Computed values

Compound, Space group, Method, Calculated band gap [eV]
Co2Fe3Mn, Cmmm, PBEsol+SOC, 0.00